{"compound": "C", "space_group": "No. 227", "system": "Bᵢ, in its lowest form at each charge", "method": "hybrid DFT (HSE06)", "lowest principal value of the elastic dipole (positive if it expands the crystal) (charge +1, Fermi level at the valence band top) [eV]": 17.2, "middle principal value of the elastic dipole (positive if it expands the crystal) (charge +1, Fermi level at the valence band top) [eV]": 27.6, "highest principal value of the elastic dipole (positive if it expands the crystal) (charge +1, Fermi level at the valence band top) [eV]": 50.6}
{"compound": "gas-phase reaction AlCpCl2 → AlCl2 + Cp", "method": "r2SCAN-D4//PBE0-D3(BJ)", "remark": "not checked against measurements", "reaction enthalpy at 298 K [kJ/mol]": 319.6}
{"compound": "α-quartz SiO2(0001) with 9.7 geminal silanols per nm², after adsorbing 4.2 HCl per nm²", "system": "reaction HCl(g) → HCl(surface, split or whole), 1.44 nm² cell", "method": "(RPA+rSE)@PBEsol//r2SCAN+rVV10", "remark": "not checked against measurements", "mean reaction energy (from zero up to this coverage) [eV]": -0.22}
{"compound": "non-crystalline Al₂O₃ with 7.2 surface OH groups per square nanometer", "system": "reaction [C2H3O2]* + Mo(CO)6 → [C2H3O2]Mo(CO)5* + CO at a full inhibitor layer of acetic acid (bound by AcOH + OH* → C2H3O2* + H2O; 5.4 per nm²), less one molecule per cell,, 1.11 nm² cell", "method": "ωB97M-V//r2SCAN+rVV10", "remark": "not checked against measurements; one patch of a glass that a learned potential made; the reference layer relaxed to a lower form; the slab has a lower form", "transition-state energy (relative to the separated reactants) [eV]": 0.53, "activation barrier (from the adsorbed state) [eV]": 1.33, "reaction energy (from the separated reactants to the adsorbed products) [eV]": 0.00, "reaction energy (from the separated reactants to the separated products) [eV]": -0.11}
{"compound": "the reaction MoO(OH)Cl2* → MoO2Cl2* + H* on Mo(111)", "method": "optB88-vdW//rev-vdW-DF2", "remark": "the same calculation in rev-vdW-DF2 missed its lab check", "activation barrier from the adsorbed reactant [eV]": 0.92}
{"compound": "monoclinic HfO2", "space_group": "P21/c", "system": "interstitial Ta, charge +2, spin 1/2, about C1 symmetry", "method": "DD-PBE0 on HSE06 geometries", "net spin on all the Hf atoms [electrons]": 0.23, "net spin on all the O atoms [electrons]": 0.28, "net spin on all the Ta atoms [electrons]": 0.49}
{"compound": "inward diffusion of N at the stepped Ir(211) surface", "system": "1.4 N atoms/nm², from its most stable site on the surface to that up to 2.15 Å deep", "method": "BEEF-vdW on rescaled rev-vdW-DF2 geometries", "overall barrier (without zero-point energy) [eV]": 2.32}
{"compound": "Ga_Te point defect in suspended monolayer GaTe", "method": "r2SCAN+rVV10", "remark": "not checked against measurements", "formation energy when neutral (from solid Ga and solid Te) [eV]": 2.40, "formation energy when neutral (Ga-rich) [eV]": 1.69, "formation energy when neutral (Te-rich) [eV]": 3.12}
{"compound": "amorphous 4:1:1 indium-gallium-zinc oxide", "system": "In atom (bonded to 5 O at 2.05 to 2.46 Å), defect-free, quenched sample 2", "method": "r2SCAN with semicore states", "remark": "such values missed their lab check, which had only other elements; a learned potential made the glass", "quadrupole coupling C_Q of ¹¹⁵In [MHz]": 246}
{"compound": "gas-phase negative ion formation via e⁻ + TaCl₂ → TaCl⁻ + Cl", "method": "CCSD(T)//ωB97X-D3(BJ)", "remark": "not checked against measurements; includes a large, rough spin-orbit shift; a ground state's spin is unsure", "thermochemical threshold energy at 0 K [eV]": 3.86}
{"compound": "clean Pt(111)", "system": "reaction EtOH → OEt* + H* (by O-H scission; EtOH = ethanol), 1.07 nm² cell, gas at 10 Pa", "method": "transition-state theory on rev-vdW-DF2//r2SCAN+rVV10", "remark": "this method missed its lab check on sticking probabilities; assumes that the H is carried off; its electronic state is in doubt; with estimated vibrations", "log10 of the net rate per site in s⁻¹, ignoring competing reactions (150 °C)": -0.8, "log10 of the net rate per site in s⁻¹, ignoring competing reactions (250 °C)": -0.6, "log10 of the net rate per site in s⁻¹, ignoring competing reactions (350 °C)": -0.5, "log10 of the net rate per site in s⁻¹, ignoring competing reactions (450 °C)": -0.4}
{"compound": "ZrCu₄Ag", "space_group": "No. 216", "system": "r2SCAN structure", "method": "LAK + Boltzmann transport with a constant mean free path", "remark": "not checked against measurements", "transverse orbital magnetoresistance Δρ/ρ (averaged over three axes, with field times mean free path at 100 T nm) [%]": 0.78, "transverse orbital magnetoresistance Δρ/ρ (averaged over three axes, with field times mean free path at 1000 T nm) [%]": 28, "longitudinal orbital magnetoresistance Δρ/ρ (averaged over three axes, with field times mean free path at 100 T nm) [%]": 0.44, "longitudinal orbital magnetoresistance Δρ/ρ (averaged over three axes, with field times mean free path at 1000 T nm) [%]": 9.4}
{"compound": "the gas-phase dissociative electron attachment e⁻ + AlCl(NH2)2 → AlCl(NH2) + NH2⁻", "method": "ωB97M-V//ωB97X-D3(BJ)", "remark": "not checked against measurements", "thermochemical threshold energy at 0 K [eV]": 3.99}
{"compound": "CH₃C(CH₂)CH₃ on the Al/Ni-terminated (110) surface of NiAl", "method": "r2SCAN+rVV10//rev-vdW-DF2", "remark": "the same calculation in rev-vdW-DF2 missed its lab check on binding energies", "harmonic free energy of adsorption at 10 Pa (200 °C) [eV]": 0.60, "harmonic free energy of adsorption at 10 Pa (300 °C) [eV]": 0.82, "harmonic free energy of adsorption at 10 Pa (400 °C) [eV]": 1.05}
{"compound": "rutile TiO₂", "system": "Fe_Ti, charge -2, spin 2, about D2h symmetry, nucleus: O with 2 Ti at 1.88 Å and 1 Fe at 2.04 Å, 2.04 Å from the atom with the most spin, mean of 2 alike", "method": "r2SCAN on HSE06 geometries", "quadrupole coupling eQVzz/h of ¹⁷O [MHz]": -1.74, "net spin on the atom (in its Voronoi cell) [electrons]": 0.048}
{"compound": "an isolated pair of neutral Na and Se atoms", "system": "lowest electronic state found, head-on collision, by centre-of-mass energy", "method": "scalar-relativistic Hartree-Fock", "remark": "not checked against measurements", "distance of closest approach (at 1000 eV) [Å]": 0.4545, "distance of closest approach (at 3000 eV) [Å]": 0.2994}
{"compound": "interface model 2 of SiO₂ on Si(001)", "system": "Si dangling bond (backed by three Si, a centre of the Pb family) near the interface, 1.2 Å into the Si from interface 2, total charge 0, reaction: Si-H + H2O → Si-OH + H2", "method": "hybrid DFT (HSE06)", "remark": "one path at one site in one model; a route with other bond changes is lower; not checked against measurements", "forward barrier [eV]": 1.89, "reverse barrier [eV]": 2.11}
{"compound": "La in place of Zr at the 180° domain wall on (100) in polar orthorhombic (Pca21) ZrO2", "system": "with the tetragonal pattern kept and the polar layers in register, charge -1, defect at (0, 0, 0) of the non-polar parent's cell, one defect per 51 Å² of wall", "method": "r2SCAN+rVV10", "shortest bond of La (at its best place at the wall) [Å]": 2.25, "Bader charge of La (at its best place at the wall) [e]": 2.15, "shortest bond of La (in its preferred domain) [Å]": 2.22, "Bader charge of La (in its preferred domain) [e]": 2.14}
{"compound": "S in place of Si at the Σ = 5 (310) symmetric tilt grain boundary (tilt axis [001]) in fluorite NiSi₂", "system": "one solute atom per 0.92 nm²", "method": "DFT (PBEsol)", "remark": "not checked against measurements; the fracture surfaces are metastable; the cut leaves faces that lie above the crystal's plain ones", "Rice-Wang change in the work of separation per solute atom (negative if embrittling) (solute left where the cleavage finds it) [eV]": -0.42}
{"compound": "HfZrO₄", "space_group": "No. 7", "system": "La_Hf, polar orthorhombic phase, Hf and Zr in alternate (001) planes, charge +1, spin 1, about C1 symmetry, nucleus: O with 2 Hf at 2.14 to 2.20 Å, 1 Zr at 2.28 Å and 1 O at 2.31 Å, with the most spin", "method": "hybrid DFT (HSE06)", "remark": "a lower, rearranged state exists; the defect's images may have set the spin's place", "principal ¹⁷O hyperfine value (smallest in size) [MHz]": 19.6, "principal ¹⁷O hyperfine value (middle in size) [MHz]": 20.3, "principal ¹⁷O hyperfine value (largest in size) [MHz]": -124, "core-polarization part of the isotropic ¹⁷O hyperfine coupling [MHz]": 41.3}
{"compound": "beta-Si₃N₄ (0001) surface, 6.0 NH₂/nm² + 6.0 NH/nm²", "system": "reaction N-H* + RuCp2 → N-Ru(C5H5)* + CpH (first ligand exchange), 1.50 nm² cell", "method": "rev-vdW-DF2//r2SCAN+rVV10", "remark": "not checked against measurements", "adsorption energy before reaction (negative if bound) [eV]": -0.49, "reaction energy (from the separated reactants to the separated products) [eV]": 2.58, "reaction energy (from the separated reactants to the separated products, at the best site found) [eV]": 1.96, "reaction energy (from the separated reactants to the adsorbed products, before desorption) [eV]": 1.48, "desorption energy of the gaseous product [eV]": 1.10}
{"compound": "gas-phase reaction HfCl3(OSiMe3) → HfCl3 + OSiMe3", "method": "a collision-limit estimate on CCSD(T)//PBE0-D3(BJ)", "remark": "not checked against measurements", "log10 of an upper bound on the high-pressure rate constant in s⁻¹ (200 °C)": -47.4, "log10 of an upper bound on the high-pressure rate constant in s⁻¹ (300 °C)": -35.8, "log10 of an upper bound on the high-pressure rate constant in s⁻¹ (400 °C)": -27.6}
{"compound": "amorphous Ga-Zn-O with Ga:Zn = 1:2", "system": "O atom (bonded to 1 Ga and 3 Zn; 3.25 Å from the defect) at interstitial H (charge +1; as a hydroxyl; nearest metals Ga at 2.4 Å, Zn at 2.5 Å, Zn at 2.6 Å, Ga at 2.8 Å and Zn at 3.1 Å)", "method": "DFT (r2SCAN)", "remark": "such values missed their lab check; a learned potential made the glass", "quadrupole coupling C_Q of ¹⁷O [MHz]": 2.43, "field-gradient asymmetry η": 0.86}
{"compound": "hydrogen interstitial defect in amorphous In-Ga-Zn oxide of metal composition In:Ga:Zn = 1:3:2", "system": "168-atom sample no. 7", "method": "HSE06 + transition-state theory with r2SCAN prefactors", "remark": "a learned potential made the glass; the activation energy is too high, to judge by measurements", "log10 of the defect's diffusivity in cm²/s (charge +1, at 100 °C)": -16.2, "log10 of the defect's diffusivity in cm²/s (charge +1, at 200 °C)": -13.1, "log10 of the defect's diffusivity in cm²/s (charge +1, at 300 °C)": -11.2, "log10 of the defect's diffusivity in cm²/s (charge +1, at 400 °C)": -9.8}